{"formula": "CoAl", "sg": "Pm-3m", "case": "in shear on (110) along [1-11], other stresses relaxed", "xc": "r²SCAN", "remark": "run without spin, though a magnetic state lies lower at the highest stress", "strain perpendicular to the slip plane at a shear strain of 21% [%]": 3.0, "strain perpendicular to the slip plane at a shear strain of 24.5% [%]": 3.7, "strain perpendicular to the slip plane at a shear strain of 28% [%]": 4.2, "strain perpendicular to the slip plane at a shear strain of 31.5% [%]": 4.7}
{"formula": "cubic Al1 Sb1", "sg": "F-43m, #216", "case": "in shear on (111) along [-1-12], other stresses relaxed", "xc": "r²SCAN", "strain perpendicular to the slip plane at a shear strain of 1.4% [%]": 0.0, "strain perpendicular to the slip plane at a shear strain of 3.5% [%]": 0.0, "strain perpendicular to the slip plane at a shear strain of 7% [%]": 0.1, "strain perpendicular to the slip plane at a shear strain of 10.5% [%]": 0.3, "strain perpendicular to the slip plane at a shear strain of 14% [%]": 0.6, "strain perpendicular to the slip plane at a shear strain of 17.5% [%]": 1.0}
{"formula": "cubic B1 P1", "sg": "F-43m, #216", "case": "in shear on (111) along [11-2], other stresses relaxed", "xc": "r²SCAN", "strain perpendicular to the slip plane at a shear strain of 21% [%]": 0.9, "strain perpendicular to the slip plane at a shear strain of 24.5% [%]": 1.0, "strain perpendicular to the slip plane at a shear strain of 28% [%]": 1.1, "strain perpendicular to the slip plane at a shear strain of 31.5% [%]": 1.2, "strain perpendicular to the slip plane at a shear strain of 35% [%]": 1.3, "strain perpendicular to the slip plane at a shear strain of 38.5% [%]": 1.3}
{"formula": "hexagonal Co", "sg": "P63/mmc, #194", "case": "under a constant hydrostatic pressure of 8 GPa, in shear on (0001) along [1-100], other stresses relaxed, stress and strain counted from the hydrostatic state", "xc": "PBEsol", "strain perpendicular to the slip plane at a shear strain of 1.4% [%]": 0.0, "strain perpendicular to the slip plane at a shear strain of 3.5% [%]": 0.1, "strain perpendicular to the slip plane at a shear strain of 7% [%]": 0.3, "strain perpendicular to the slip plane at a shear strain of 8.8% [%]": 0.5, "strain perpendicular to the slip plane at a shear strain of 9.6% [%]": 0.5, "strain perpendicular to the slip plane at a shear strain of 10.5% [%]": 0.6}
{"formula": "tetragonal O2 Ru1", "sg": "P42/mnm, #136", "case": "rutile-type structure, in shear on (110) along [001], other stresses relaxed", "xc": "r²SCAN", "remark": "run without spin, though a magnetic state lies lower at the highest stress", "strain perpendicular to the slip plane at a shear strain of 1.4% [%]": 0.0, "strain perpendicular to the slip plane at a shear strain of 3.5% [%]": 0.0, "strain perpendicular to the slip plane at a shear strain of 7% [%]": 0.1, "strain perpendicular to the slip plane at a shear strain of 10.5% [%]": 0.1, "strain perpendicular to the slip plane at a shear strain of 14% [%]": 0.3, "strain perpendicular to the slip plane at a shear strain of 17.5% [%]": 0.5}
{"formula": "cubic Al1 Ni1", "sg": "Pm-3m, #221", "case": "in shear on (112) along [11-1], other stresses relaxed", "xc": "r²SCAN", "remark": "past the first instability in r2SCAN", "strain perpendicular to the slip plane at a shear strain of 35% [%]": 5.0}